First-principles data

| crystal | case | method | remark | impurity segregation energy with respect to the substitutional position in bulk W (negative = attractive) [eV] |
|---|---|---|---|---|
| nickel at the [11̄0] tilt Σ3 (111) symmetric coincidence-site-lattice grain boundary in BCC W | preferred interstitial site, areal solute density 1/0.70 nm⁻² | r2SCAN | this method missed its lab check | -2.06 |